hexagonal GST-147 [P3̄m1], +2.25% [112̄0]/[11̄00] shear strain; r2SCAN+rVV10; calculated direct gap Eg,dir: 0.255 eV
scandium niobate (ScNbO₄) [Cmmm], +0.8% axial strain in the [100] direction; SevenNet-l3i5 (machine-learned potential); strain energy: 1.022 meV per atom; axial stress under uniaxial loading (tensile positive): 3.240 GPa
Co3Ir4 [I4/mmm]; MACE-MPA-0 (machine-learned potential); elastic tensor component C44: 190.5 GPa; Hill-averaged Poisson ratio: 0.268; polycrystalline longitudinal sound velocity: 5.479 km s⁻¹; transverse elastic wave velocity in the polycrystal: 3.086 km s⁻¹; Debye temperature ΘD from the average sound velocity: 433.1 K
Ag₃Co₆Ru [P3m1]; DFT-LDA (remark: doubtful: it includes the strain energy of another functional's geometry); formation energy from the elements: 0.26 eV/atom